DFT results

compound; system; theory; remark; result
α-cristobalite SiO2(101) surface with 2.4 OSi(CH3)3 and 2.4 OH groups per nm²; "C atom (in C5H2F6O2; bonded to 3 F and C; one of 2 alike) of reacted hexafluoroacetylacetone (enol) (turned into C6H5F6O2 (with CH3 from the slab, on Si)), coverage 0.61 per nm²"; PBEsol ΔSCF on r2SCAN+rVV10 geometries; "its lab check passed, but had no case like this; one of several forms of this termination; other products may be lower"; C 1s XPS peak position on a binding-energy scale zeroed at the adsorbate-free surface's vacuum level and calibrated with one measured line 297.00 eV
Mo(110), with half a layer of O in threefold hollows (2×1); "C atom (in C6H8Ru; bonded to H, 2 C and Ru; one of 4 alike) of reacted (benzene)(1,3-cyclohexadiene)ruthenium (split into C6H8Ru (on Mo and O) and C6H6 (with no bond to the surface)), coverage 0.89 per nm²"; r2SCAN ΔSCF on r2SCAN+rVV10 geometries; "its lab check passed, but had no case like this; other products may be lower"; C 1s binding energy (referenced to the Fermi level, calibrated to one measured line) 284.26 eV